DFT results

## bare W(110), surface W atom (bonded to 10 W, and to W of the adsorbate; level with the adsorbate-free surface's top heavy atom; one of 2 alike) beside the adsorbed product of the step WF4* → WF3* + F* (earlier: WF6 dissociates at its bond to F, then the fragment gives F to the face), coverage 0.88 per nm²
r2SCAN+rVV10 results
remark: the product may have lower forms
minimum bond distance r_min(W–W): 2.67 Å
maximum W–W bond length: 3.26 Å
d(W–W) to the adsorbate: 2.57 Å